Computed values

r2SCAN+rVV10 gives the (10-12) surface of LiSr2AsSe [P63/mmc] an E_surf of 0.86 J m-2.

r²SCAN predicts that a (1 1 0)-oriented YHf2WRe5 surface [C2221, no. 20] has an E_surf of 2.77 J m-2.

r²SCAN predicts that a (1 0 2)-oriented RbInO2 surface [Pbca, no. 61] has an E_surf of 0.67 J m-2.

r2SCAN+rVV10 gives a (1 1 0)-oriented Ge2Ta2O7 surface [Cmc21, no. 36] an E_surf of 0.74 J m-2.

r²SCAN gives a (2 0 -1)-oriented Hf12O23 surface [P1, no. 1] an E_surf of 1.24 J m-2.

r²SCAN predicts that a (0 0 1)-oriented TlCo3O6 surface [Cmcm, no. 63] (nonmagnetic calculation) has an E_surf of 0.40 J m-2.

r²SCAN gives a (1 0 0)-oriented Bi4Si3O12 surface [I-43d, no. 220] (remark: perhaps lowered by a distortion) an E_surf of 0.99 J m-2.

r²SCAN gives a (1 0 2)-oriented PdPt3Pb4 surface [P21/m, no. 11] an E_surf of 0.65 J m-2.

r2SCAN+rVV10 gives a (1 0 0)-oriented NiRhBi4 surface [P2/m, no. 10] (nonmagnetic calculation) an E_surf of 0.93 J m-2.

r2SCAN+rVV10 gives a (2 1 1)-oriented Ca2TiO4 surface [I4/mmm, no. 139] an E_surf of 1.28 J m-2.

r²SCAN gives a (0001)-oriented KIrS2 surface [P-3m1, no. 164] an E_surf of 0.64 J m-2.

r2SCAN+rVV10 predicts that the (010) surface of BaAg2SiS4 [I222] (remark: perhaps lowered by a distortion) has an E_surf of 0.52 J m-2.

r²SCAN gives the (210) surface of OsPt3Si2 [P-4m2] an E_surf of 2.11 J m-2.

r²SCAN predicts that the (112) surface of Ta2Ru2SnTe [I-42d] (remark: may be polar) has an E_surf of 1.96 J m-2.

r2SCAN+rVV10 gives the (11-1) surface of GaAl3N4 [Cm] an E_surf of 2.49 J m-2.

GGA-PBEsol gives a (1 1 1)-oriented surface of Na7O2(PO4) [P213, no. 198] (remark: may be polar) an E_surf of 0.55 J m-2.

r²SCAN gives the (10-10) surface of Ti2P3 [P63/mmc] an E_surf of 1.02 J m-2.

r²SCAN predicts that a (1 0 2)-oriented MgGa2SiP4 surface [I-42m, no. 121] has an E_surf of 0.89 J m-2.

r²SCAN gives a (1 1 3)-oriented Sc2WAl3 surface [Cmcm, no. 63] an E_surf of 1.80 J m-2.

r²SCAN predicts that the (10-1) surface of Hf6Ge11 [P1] has an E_surf of 1.46 J m-2.

r2SCAN+rVV10 gives a (1 0 0)-oriented Ba3SrAg8Si4S16 surface [P-42m, no. 111] an E_surf of 0.51 J m-2.

r2SCAN+rVV10 gives the (102) surface of InBAs2 [I-42d] an E_surf of 0.84 J m-2.

r²SCAN gives the (001) surface of Ba2SrAs2 [P21/c] an E_surf of 0.51 J m-2.

r²SCAN predicts that a (0001)-oriented PbScIn5Hf(BO3)8 surface [R3, no. 146] has an E_surf of 0.39 J m-2.